We ran rev-vdW-DF2 on r²SCAN+rVV10 geometries on one Xe atom in amorphous SiOCN with 11% H (modelled as Si40O40N18C10H14) (at one cell's lowest site, centred 2.82 Å from the nearest atom of the undisturbed glass, closest contact Xe to H 2.84 Å) (remark: not checked against measurements; the glass is a bond-switching model) and found that its ΔE<sub>sol</sub> (free gas → dissolved state, negative if exothermic) is -0.14 eV. We ran transition-state theory on optB88-vdW//r²SCAN+rVV10 on methanethiol adsorbed on bare TiN(100) surface (slab cell with a surface area of 1.16 nm²) (remark: not checked against measurements) and found that its Arrhenius activation energy of molecular desorption at 250 °C is 0.68 eV, its log10 of the molecular desorption rate constant in s⁻¹ at 150 °C is 8.0, its log10 of the molecular desorption rate constant in s⁻¹ at 250 °C is 9.6, its log10 of the molecular desorption rate constant in s⁻¹ at 350 °C is 10.6 and its log10 of the molecular desorption rate constant in s⁻¹ at 450 °C is 11.3. We ran rev-vdW-DF2 on the bond scission step SiCl<sub>3</sub>N(C(CH<sub>3</sub>)(NCH<sub>3</sub>))(CH<sub>3</sub>)* → SiCl<sub>2</sub>N(C(CH<sub>3</sub>)(NCH<sub>3</sub>))(CH<sub>3</sub>)* + Cl* on the Si termination of CoSi<sub>2</sub>(111) (remark: this method missed its lab check; the saddle is mainly another motion than the bond's breaking) and found that its TS energy vs. gas-phase reactant is 0.16 eV. When a C atom (in C2HF3O2; bonded to 2 O and C, and to Si of the surface) of reacted CF3COOH (inserted into a surface Si-Si bond) on Si(100)-(2×1), with one H on each dimer atom (coverage 0.85 per nm²) is calculated with PBEsol ΔSCF on r²SCAN+rVV10 geometries (remark: not checked against measurements; other products may be lower), the C 1s core-level shift with respect to C bound to 2 O and another C in gaseous CF<sub>3</sub>COOH is -3.76 eV. When the aqueous cleavage of the Si-O bond of Si(OH)2-O in the ring Si(OH)2O(Si(OH)2O) (a cluster model of strained SiO2) by OH⁻ (with 3 extra explicit water molecules and 1 M etchant, via an associative route other than the lowest route identified) is calculated with r²SCAN-D4/SMD//B3LYP-D4 (remark: this method missed its lab check), the largest free energy barrier at 25 °C measured from the reactants or any preceding minimum is 35.8 kJ/mol. We ran r²SCAN+rVV10 on initially bare MgO(100), after adsorbing 17.0 HF per nm² (1.41 nm² cell) (remark: a rebuilt layer, which a real surface needn't reach) and found that its mean Bader charge on the unmodified surface, lifted Mg bonded to 3 added F is 1.74 e, its mean Bader charge after the modification, lifted surface Mg bonded to 3 F of the added atoms is 1.79 e, its average length on the unmodified surface of the back bonds to O that stay intact, for surface Mg later lifted and bonded to 3 added F is 2.098 Å and its mean d(Mg–O) of intact back bonds after modification (lifted surface Mg bearing 3 added F) is 2.042 Å. When a freestanding Hf<sub>0.5</sub>Zr<sub>0.5</sub>O<sub>2</sub> membrane with (100) faces and 8 cation layers, derived from the polar oIII polymorph (Pca2_1) (spontaneous polarization along c, Hf and Zr on alternating atomic planes, 2:1 F-for-O exchange, 2 O replaced per 26 Å² of each surface) is calculated with HSE06 on r²SCAN+rVV10 geometries (remark: this method missed its lab check; the k-mesh can miss a band edge), the ionisation energy from the bulk band edge (polarisation's positive face) is 10.17 eV and the bulk-referenced IP on the negative side of the polarization is 10.40 eV. When the reaction InMe3 → InC2H6* + CH3* (InMe3 = trimethylindium) on a-Al<sub>2</sub>O<sub>3</sub> (7.2 OH/nm²) (1.11 nm² supercell, gas pressure 10 Pa) is calculated with transition-state theory on optB88-vdW//r²SCAN+rVV10 (remark: r2SCAN+rVV10 missed its lab check on sticking probabilities; includes a surface proton's move; one patch of a glass that a learned potential made; the product can fall back, so it assumes a further step that takes 1 s; the slab has a lower form), the log10 of the net rate per site in s⁻¹ at 150 °C, ignoring competing reactions is 0.1, the log10 of the net rate per site in s⁻¹ at 250 °C, ignoring competing reactions is -2.8, the log10 of the net rate per site in s⁻¹ at 350 °C, ignoring competing reactions is -4.8 and the log10 of the net rate per site in s⁻¹ at 450 °C, ignoring competing reactions is -6.2. We ran r²SCAN on the 28 In atoms in amorphous indium gallium zinc oxide with an atomic ratio of In:Ga:Zn = 2:2:1 (melt-quench model no. 4, without defects) (remark: not checked against measurements; a learned potential made the glass) and found that its average initial-state In 1s binding energy shift of the 14 atoms coordinated by 5 O, relative to the average over all In atoms is 0.09 eV and its average initial-state In 1s binding energy shift of the 12 atoms coordinated by 6 O, relative to the average over all In atoms is -0.12 eV. We ran PBE0-D3(BJ)//ωB97X-D3(BJ) on the gas-phase dissociative ionization e⁻ + MoO2(acac) → MoO(acac) + O⁺ + 2 e⁻ (acac: acetylacetonato) (remark: not checked against measurements; a ground state's spin is unsure) and found that its thermodynamic energy threshold E<sub>thr</sub> at 0 K is 20.16 eV. We ran r²SCAN+rVV10 on HfCl4 adsorbed on bare tetragonal SrTiO3(001), TiO2-ended (coverage 0.83 per nm², intact) (remark: the real surface's reconstruction is left out) and found that its shortest Hf-Sr bond length between adsorbate and surface is 3.17 Å, its shortest Cl-Ti bond length between adsorbate and surface is 2.39 Å, its shortest Hf-O bond length between adsorbate and surface is 2.11 Å and its maximum change in Hf–Cl bond length upon adsorption is 0.411 Å. When an O atom (bonded to 1 Ga and 3 Zn; 2.95 Å from the defect) at an O vacancy (charge 0; the missing O was bonded to 1 In and 2 Zn; nearest metals Zn at 1.6 Å, Zn at 1.7 Å, In at 1.9 Å, Zn at 3.0 Å and Zn at 3.0 Å) in amorphous indium gallium zinc oxide with an atomic ratio of In:Ga:Zn = 1:3:6 is calculated with r²SCAN (remark: not checked against measurements; a learned potential made the glass; with the core hole its sign may differ), the initial-state oxygen 1s core-electron binding energy minus its mean value in the film without defects is 0.59 eV and the ΔE<sub>B</sub>(O 1s, initial state) with respect to the same site in the defect-free cell is 0.09 eV. We ran HSE on Ta on Hf's site in monoclinic HfO2 (P21/c) (charge -1, spin 1, about C1 symmetry, nucleus: Ta with 7 O at 2.10 to 2.26 Å, part of the defect and with the most spin) (remark: transition-metal guests' couplings missed their lab check; the orbital term is left out, and may be large; the isotropic part lacks core polarization; in a test radical the isotropic part was over 25% off the all-electron value) and found that its ¹⁸¹Ta anisotropic hyperfine parameter b (A∥ = a + 2b) is 19.5 MHz. We ran r²SCAN + T-matrix and Boltzmann transport on Nb on Si's site in β-Si3N4 (P63/m) (charge +1, no free-carrier scattering, 1e20 defects/cm³) (remark: this method missed its lab check on dopants that give free carriers; the defect's scattering is probably a little low; may not be converged in the phonon mesh; this method makes the pure crystal's conductivity far too high) and found that its in-plane (⊥ c) lattice thermal conductivity at 300 K is 59.5 W/(m·K) and its c-axis lattice thermal conductivity κ<sub>L</sub> at 300 K is 111 W/(m·K). We ran ωB97X-D3(BJ) on the protolytic elimination of CH<sub>4</sub> from SiH<sub>3</sub>CH<sub>3</sub> + HCl to form SiH<sub>3</sub>Cl in the gas phase and found that its S(products) − S(reactants) at 298 K and 1 bar is -4.7 J/(mol K) and its ΔZPE_rxn is 8.1 kJ/mol. When a shorted capacitor of tetragonal (P4mm) PbTiO3 (001) between Pt(001) electrodes (17 cation planes thick, ending in PbO, fcc Pt strained to fit the film, abrupt single-domain model, with La in place of all the outermost cations at its top interface, polarized away from the top interface, planes counted from the interface that the polarization points away from) is calculated with r²SCAN+rVV10 (remark: not checked against measurements), the PDOS of cation plane 13 at the Fermi level is 0.00029 per eV per cation, the PDOS of cation plane 14 at the Fermi level is 0.00050 per eV per cation, the PDOS of cation plane 15 at the Fermi level is 0.0037 per eV per cation, the PDOS of cation plane 16 at the Fermi level is 0.013 per eV per cation and the PDOS of cation plane 17 at the Fermi level is 0.067 per eV per cation.